[r2SCAN with HSE06's shift] amorphous Al40Hf38Si22 oxide (remark: a learned potential made the glass): theoretical Tauc gap = 5.84 eV, refractive index at 633 nm = 1.814